Computed values

When the Zn4Pt5Fe (110) surface (P4/mmm) (7.9 Å film) is calculated with HSE12, the WF is 4.7 eV.
We ran DFT-PBEsol on Ge substituting for Sb (next to 4 Ga) in Ga3AlSb4 (C2221) (1 in 16) (remark: doubtful) and found that its substitution energy E_sub is 0.4 eV.